Simulation summary

transition-state theory on rev-vdW-DF2//r2SCAN+rVV10 run on silicon (100)-(2×1) with a single fluorine on each dimer atom, etch step F2(g) → F (on a further Si and a further Si) + F (on a further Si), with the surface's Si-Si parted (the first reaction of F2 near the Si-Ge back bond of (*Ge)SiF3; once the site has reacted with 2 F2; Ge in place of two of the site's Si neighbours), surface area of 1.18 nm² per cell (remark: r2SCAN+rVV10 missed its lab check on barriers; another bond may react more easily; the saddle may be that of another motion) finished: log10 r (r in s⁻¹ per free site) from the gas phase at 1 Torr, 25 °C = 3.0, log10 r (r in s⁻¹ per free site) from the gas phase at 1 Torr, 250 °C = 3.1, log10 r (r in s⁻¹ per free site) from the gas phase at 1 Torr, 600 °C = 3.3, log10 k_ads→TS (s⁻¹) at 25 °C, adsorbed state as reactant = 10.9
transition-state theory on ωB97M-V//r2SCAN+rVV10 run on OH-terminated a-SiO2, 4.1 OH/nm², etch step (*O)Si(OH)3 + H2O(g) → *OH + Si(OH)4(g) (H2O breaking the last Si-O back bond, with a neighbouring group of the surface as the proton's relay; once the site has reacted with 1 H2O), site with one Si atom initially bonded to four O atoms (1.61, 1.62, 1.63, 1.64 Å), 1.45 nm² surface cell (remark: r2SCAN+rVV10 missed its lab check on barriers; one patch of a glass that a learned potential made; one site of one small amorphous model; the products lie above the transition state; the surface is metastable, as it has a lower form) finished: log10 r (r in s⁻¹ per free site) from the gas phase at 1 Torr, 25 °C = -11.3, log10 r (r in s⁻¹ per free site) from the gas phase at 1 Torr, 250 °C = -6.0, log10 r (r in s⁻¹ per free site) from the gas phase at 1 Torr, 600 °C = -3.1, log10 k_ads→TS (s⁻¹) at 25 °C, adsorbed state as reactant = -9.3, log10 k_ads→TS (s⁻¹) at 250 °C, adsorbed state as reactant = -0.3, log10 k_ads→TS (s⁻¹) at 600 °C, adsorbed state as reactant = 4.4